Computed values

InAl5Se4S2, two-dimensional (2D) nanosheet by SCAN (remark: doubtful: it includes the strain energy of another functional's geometry) => energy of mixing from In3Se2S and Al3Se2S as such sheets 9.331 meV/atom
HfTiSi4 (F222) by SevenNet-l3i5 (machine-learned potential) => volume 15.1 Å³ per atom